We ran ωB97M-V//r2SCAN+rVV10 on (2,4-dimethylpentadienyl)(ethylcyclopentadienyl)ruthenium adsorbed on dried amorphous SiO2, with strained, exposed Si and 1.4 free OH per nm² (coverage 0.69 per nm², intact) (remark: the same calculation in r2SCAN+rVV10 missed its lab check; one small patch, and a learned potential made the glass; the surface is metastable, as it has a lower form) and found that its E_slab+ads − E_slab − E_ads,free is -1.10 eV. We ran scalar-relativistic MP2 on the He + Mg system (two neutral atoms in free space) (lowest electronic state found, spin-unrestricted) (remark: unlike r2SCAN's) and found that its net unpaired electron count at an internuclear distance of 0.45 Å is 0.00. When the recoil ejection of Si(OH) from the surface of β-Si3N4(0001) with 6.0 OH and 6.0 NH per nm² (kick along the outward normal to the group Si(OH) as a whole, which has 3 Si-N bonds to the surface and whose Si lies 1.31 Å below the highest atom, 1.50 nm² cell at 0 K) is calculated with HSE06 on r2SCAN geometries (remark: not checked against measurements), the energy required to fully detach neutral Si(OH) without re-optimisation of either fragment is 13.32 eV. When HfO2 in P21/c (baddeleyite structure, axes a < b < c, β = 100°, in uniaxial strain normal to (100), lateral lattice held) is calculated with r2SCAN (remark: not checked against measurements; in r2SCAN an instability sets in before the peak), the ratio of theoretical strength to longitudinal modulus is 0.096.